DFT results

Within r2SCAN+rVV10, a cubic NaBr(100)/tetragonal KN3(001) junction is found to have a work of separation per unit area of 0.383 J m-2, a shortest film–substrate distance of 2.49 angstrom and an interfacial dipole of -0.0848 eV.
As measured, SiO2 (phase not stated) has a mean surface energy of 0.2577 J/m² (powder, filler surface in air, sum of dispersion and polar components, gravimetric wetting measurement). Within r²SCAN, a (310) slab of silica (SiO2) (space group Pn-3m) is found to have a surface energy of 0.94 J m-2.
Within r2SCAN with HSE06 band edges, Lu on an In2AsP(001) substrate (remark: this method failed a lab check: a barrier's change between two contacts on one III–V crystal; this method failed a lab check: a barrier's change between two nitrides or other such compounds on Si or Ge) is found to have a Schottky barrier Φn of -0.272 eV and a Schottky barrier Φp of 1.02 eV.
a cubic NaCl(100)/orthorhombic CuSbS2(001) junction was studied in r2SCAN+rVV10, where its work of separation per unit area equals 0.277 J m-2, its shortest film–substrate distance equals 3.07 angstrom and its interfacial dipole equals 0.00344 eV.
trigonal SiO2(10-10) on trigonal Pr2O3(01-11) was studied in r2SCAN+rVV10 with HSE06 band edges (remark: 4f levels left out), where its valence band lineup (SiO2 measured from Pr2O3) equals -1.47 eV and its conduction band lineup (SiO2 measured from Pr2O3) equals 1.20 eV.
Within r2SCAN+rVV10, a hexagonal NbGe2(10-10)/SiC(110) (F-43m) junction (remark: this method failed a lab check: work of separation) is found to have a work of separation per unit area of 2.66 J m-2.
Within r2SCAN+rVV10 with HSE06 band edges, cubic BaO(100) on tetragonal AlInP2(100) [zincblende (110)] is found to have a valence band lineup (BaO measured from AlInP2) of -1.07 eV and a conduction band lineup (BaO measured from AlInP2) of -0.0320 eV.
Within r2SCAN+rVV10 with HSE06 band edges, R-3m KYS2(10-14) on R-3m RbTmS2(10-14) (remark: 4f levels left out) is found to have a valence band lineup (KYS2 measured from RbTmS2) of -0.177 eV and a conduction band lineup (KYS2 measured from RbTmS2) of -0.107 eV.